Calculated properties

r²SCAN+rVV10 gives ordered Ta1.5Nb1.5B4 [P-1, No. 2] (remark: doubtful: it includes the strain energy of another functional's geometry) an energy of mixing ΔE_mix (reference states: Ta3B4 and Nb3B4, both in space group Immm) of -2.331 meV atom⁻¹.